When V2P4S13 [P-1] is calculated with r²SCAN+rVV10, the CBM effective mass is 43.00 m_0.
When Mg₈Rh₂Zn [#12] is calculated with r2SCAN meta-GGA, the closest Mg–Rh contact distance is 2.66 Å and the closest Mg–Zn contact distance is 2.80 Å.
When RbTl2UBr8 [P2/m] is calculated with r²SCAN+rVV10, the distance to the convex hull is 67 meV per atom, the atomisation energy per atom is 3.28 eV atom⁻¹, the calculated density is 5.08 g/cm3 and the formation enthalpy with spin-orbit coupling is -1.316 eV atom⁻¹.
We ran r²SCAN+rVV10 on K₂MgNp₂Se₆ [#12] and found that its ΔE_f is -1.58 eV atom⁻¹.
We ran r2SCAN meta-GGA on Zn₄Ga₅Al₂ [#71] and found that its average Bader charge of Zn is 0.03 e, its average Bader charge of Ga is -0.37 e and its average Bader charge of Al is 0.86 e.
When MoPdP₂ [#194] is calculated with r2SCAN meta-GGA, the density of states at the Fermi level is 0.24 per eV per atom.
We ran r2SCAN meta-GGA on La₃NiAg [#12] (remark: metallic, and in good metals electrons carry most of the heat) and found that its ratio of bulk modulus to shear modulus is 2.63, its longitudinal elastic wave velocity (v_l) is 2.90 km/s, its speed of sound (transverse waves) is 1.46 km/s, its Debye-averaged speed of sound is 1.63 km/s, its Debye temperature (Θ_D) is 159 K and its minimum lattice thermal conductivity is 0.35 W m⁻¹ K⁻¹.
When Y₂Zn₁₆Al [#160] is calculated with r2SCAN meta-GGA, the density of states at the Fermi level is 0.18 per eV per atom.
We ran r2SCAN meta-GGA on YMgAu₆ [#12] and found that its R(450 nm) is 54 %, its R(550 nm) is 65 %, its R(633 nm) is 73 % and its R(650 nm) is 74 %.
When CsKPb2As2 [P3m1] is calculated with r²SCAN+rVV10, the CBM effective mass is 0.31 m_0.
When Pd5Pt2Cu4 [C2/m] is calculated with r2SCAN meta-GGA, the density of states at the Fermi level is 0.93 per eV per atom.
We ran r²SCAN+rVV10 on Cs₂UO₂Br₄ [#14] and found that its effective mass of holes in the b direction is 4.8 m_0, its hole mass 5° off the ab-plane normal is 7.4 m_0 and its hole band mass in a direction inclined at 5° to [100] is 20 m_0.
We ran r2SCAN meta-GGA on LiV4Ru5 [P4/mmm] and found that its ε′(633 nm) is 9.5 and its imaginary dielectric function ε_2(633 nm) is 44.
We ran r²SCAN+U on Sr₂La₂CuMnO₈ [#12] and found that its main component V_zz of the EFG tensor at Cu is -15.5 ×10²¹ V/m², its η of the EFG at Cu is 0.26, its Cu quadrupolar coupling constant C_Q (absolute value) is 82.5 MHz, its frequency of the uppermost Cu NQR line is 41.7 MHz, its main component V_zz of the EFG tensor at Mn is -3.06 ×10²¹ V/m² and its η of the EFG at Mn is 0.49.
When Mg₈RhZn₂ [#12] is calculated with r2SCAN meta-GGA, the second-order elastic constant C11 is 86.2 GPa, the second-order elastic constant C12 is 18.0 GPa, the second-order elastic constant C13 is 32.2 GPa, the second-order elastic constant C22 is 103 GPa, the second-order elastic constant C23 is 37.7 GPa and the second-order elastic constant C33 is 98.8 GPa.
We ran r2SCAN meta-GGA on Y₂SiO₄(CO₃) [#2] and found that its electron DOS effective mass is 8.4 m_0, its conduction-band effective DOS at 300 K is 6.1e+20 per cm³, its energy separation to the next conduction band is 0.07 eV, its effective hole mass is 6.4 m_0, its density-of-states mass m_d* for holes is 9.0 m_0 and its effective density of states at the valence band edge at 300 K is 6.7e+20 per cm³.
When CrB3 [R-3m] is calculated with r2SCAN meta-GGA, the B quadrupolar coupling constant C_Q (absolute value) is 0.924 MHz and the frequency of the uppermost B NQR line is 0.464 MHz.
We ran r2SCAN meta-GGA on MgRhIn [#131] and found that its ΔE_f is -0.51 eV atom⁻¹.
When C₈H₁₃NO₇ [#2] is calculated with r²SCAN+rVV10, the closest H–O contact distance is 0.98 Å, the closest H–N contact distance is 1.03 Å, the closest C–H contact distance is 1.08 Å and the closest C–O contact distance is 1.21 Å.
When ZrBi [#63] is calculated with r2SCAN meta-GGA, the unscreened free-carrier plasma energy ħω_p is 2.12 eV, the smallest principal value of unscreened ħω_p is 1.86 eV, the lowest plasmon excitation energy is 16.61 eV, the solar absorptance of an opaque sample is 49 %, the daylight transmittance of a 10 nm film is 23 % and the width of the photon-energy range with hyperbolic dispersion is 0.00 eV.
When FeSi₃ [#11] is calculated with r2SCAN meta-GGA, the unscreened free-carrier plasma energy ħω_p is 1.68 eV, the smallest principal value of unscreened ħω_p is 1.07 eV, the lowest plasmon excitation energy is 20.90 eV, the solar absorptance of an opaque sample is 51 %, the daylight transmittance of a 10 nm film is 22 % and the width of the photon-energy range with hyperbolic dispersion is 0.00 eV.
We ran r²SCAN shifted to the HSE06 gap + spin-orbit coupling on PaOTeI [R3m] and found that its calculated offset of the absorption onset above the band gap is 0.03 eV, its lowest photon energy with direct absorption coefficient α_dir ≥ 10 μm⁻¹ is 1.03 eV, its direct absorption coefficient at 589 nm is 25 per μm and its η_max of an ideal 0.5 μm thick solar cell (direct transitions only) is 17.9 %.
When Tl₃CeSb₃Se₈ [#166] is calculated with r²SCAN+rVV10, the atomic volume is 29.9 Å³/atom.
When NaFeCl₃ [#11] is calculated with r²SCAN+U+rVV10 shifted to the HSE06 gap, the n (λ = 589 nm, E at 34° to c) is 1.75, the refractive index for 589 nm light polarised parallel to the b-axis is 1.79 and the refractive index at 589 nm in a direction 47° from the a axis is 1.82.